At the r2SCAN level, an extra Ar atom in amorphous Ta4N5 (mean over cells, most stable site half filled in equilibrium with ideal Ar gas) (remark: not checked against measurements; a most stable site has a host atom moved to another place, and a lower one may have been missed; a cell of the glass isn't fully settled; a learned potential made the glass) shows a log₁₀ P (gas pressure P in bar) at 25 °C of 53.5, a log₁₀ P (gas pressure P in bar) at 100 °C of 44.1 and a log₁₀ P (gas pressure P in bar) at 400 °C of 27.4.

At the r2SCAN level, a single N atom inserted into amorphous Ta₅₀Si₂₀N₃₀ (averaged over cells, 50% occupancy of the most stable site in equilibrium with ideal N₂ gas) (remark: not checked against measurements; the glass itself settled at a site, which makes this unsure; a learned potential made the glass) shows a log₁₀ P (gas pressure P in bar) at 25 °C of -40.2, a log₁₀ P (gas pressure P in bar) at 100 °C of -30.2 and a log₁₀ P (gas pressure P in bar) at 400 °C of -12.7.

According to RPBE on rescaled r2SCAN geometries, a single F atom inserted into amorphous Ta₅₀N₃₂O₁₈ (averaged over cells, 50% occupancy of the most stable site in equilibrium with ideal F₂ gas) (remark: not checked against measurements; a site's energy may be too low, if the glass itself settled; a cell of the glass isn't fully settled; a most stable site has a host atom moved to another place, and a lower one may have been missed; a learned potential made the glass) has a log₁₀ P (gas pressure P in bar) at 25 °C of -115.6, a log₁₀ P (gas pressure P in bar) at 100 °C of -90.6 and a log₁₀ P (gas pressure P in bar) at 400 °C of -46.5.